Simulation summary

According to TM, TiAl3Co2Cu4 [Amm2] has a density of states N(E) averaged over approximately E_F ± 0.4 eV of 0.338 states/eV per atom, an electron spin polarization in an energy window around E_F of 17.53 % and a largest on-site spin moment of 0.723 Bohr magnetons.
According to MS1, Ca6YSe8 [Fm-3m] has a density of states N(E) averaged over approximately E_F ± 0.4 eV of 0.403 states/eV per atom.
At the HSE06 hybrid DFT level, Pb_{Sb} in hexagonal Ti7Nb3Ga3Sb3 [P-62m, no. 189] (1 of 6 replaced) shows a density of states N(E) averaged over approximately E_F ± 0.4 eV of 0.572 states/eV per atom.
According to GAM, As_{Sb} (4-fold site) in orthorhombic Ca2IrNi4Sb3 [C222, no. 21] (1 of 9 replaced) (remark: doubtful: the cells may differ in a second way, such as a distortion that only some of them made, so their differences needn't come from the stated change) has a density of states N(E) averaged over approximately E_F ± 0.4 eV of 0.832 states/eV per atom.
According to vdW-DF3-opt2, monoclinic HfTaS2Se2 [P2/m, no. 10] has a density of states N(E) averaged over approximately E_F ± 0.4 eV of 0.384 states/eV per atom.
According to DFT (PBEsol), neutral Mo_{Pd} (5-fold site) in orthorhombic MoPd2Ge3 [Pmc2_1, no. 26] (24 atoms/cell) has a density of states N(E) averaged over approximately E_F ± 0.4 eV of 0.421 states/eV per atom.
According to DFT (PBEsol), Mn_{Mg} in cubic MgTb [Pm-3m, no. 221] (12.5% Mn-doped) has a density of states N(E) averaged over approximately E_F ± 0.4 eV of 3.842 states/eV per atom, an electron spin polarization in an energy window around E_F of -74.62 %, a total spin magnetic moment of the cell of 51.55 Bohr magnetons and a largest on-site spin moment of 5.885 Bohr magnetons.
According to AM05, neutral O_{i} in trigonal Nb4V2CN5 [P3m1, no. 156] (48 atoms/cell) has a density of states N(E) averaged over approximately E_F ± 0.4 eV of 0.352 states/eV per atom.
According to HSE06 hybrid DFT, neutral V_{Ag} in tetragonal BaLa3Ag4 [P4/mmm, no. 123] (32 atoms/cell) has a density of states N(E) averaged over approximately E_F ± 0.4 eV of 0.771 states/eV per atom.
At the r2SCAN+rVV10 level, As_{Si} (3-fold site) in monoclinic Hf3Ni2Si4 [C2/m, no. 12] (1 of 12 replaced) shows a density of states N(E) averaged over approximately E_F ± 0.4 eV of 0.359 states/eV per atom.
According to HSE06 hybrid DFT, trigonal Sc6Sn2Ge [P31m, no. 157] has a density of states N(E) averaged over approximately E_F ± 0.4 eV of 0.824 states/eV per atom.
According to DFT-LDA, tetragonal Ta3Ni2 [I4/mmm, no. 139] has a density of states N(E) averaged over approximately E_F ± 0.4 eV of 0.806 states/eV per atom.
At the mBEEF level, a neutral Hf vacancy in Hf2Ti2Al3 [Cmmm] (28-atom cell) shows a density of states N(E) averaged over approximately E_F ± 0.4 eV of 0.705 states/eV per atom.
At the r2SCAN meta-GGA level, neutral V_{Ca} (site 1 of 2) in monoclinic Ca2HfZrSb4 [P2/m, no. 10] (32 atoms/cell) shows a density of states N(E) averaged over approximately E_F ± 0.4 eV of 0.246 states/eV per atom.
According to DFT (PBEsol), Hf substituting for Ta in MgTaRu2 [Fm-3m] (25% Hf) (remark: doubtful: differences from other cells or methods may come from unequal k-meshes, smearings or other settings) has a density of states N(E) averaged over approximately E_F ± 0.4 eV of 0.794 states/eV per atom.
According to HSE03, Ba3Ca [C2/m] has a density of states N(E) averaged over approximately E_F ± 0.4 eV of 1.519 states/eV per atom.